Calculated properties

compound & symmetry & method & formation enthalpy [eV/atom] \\
\hline
Li2InYSe4 & P2/m & WC & -1.3 \\
LiNaAg2I4 & I-42m & r2SCAN & -1.0 \\